Calculated properties

Hf-Zr-Fe-Cu compound HfZr$_{3}$Fe$_{4}$Cu$_{2}$ (P1); DFT-HSE06 (remark: doubtful: it includes the strain energy of another functional's geometry); energy relative to the composition-weighted average of Zr$_{2}$Fe$_{2}$Cu and Hf$_{2}$Fe$_{2}$Cu in their C2/c forms 0.210 meV/atom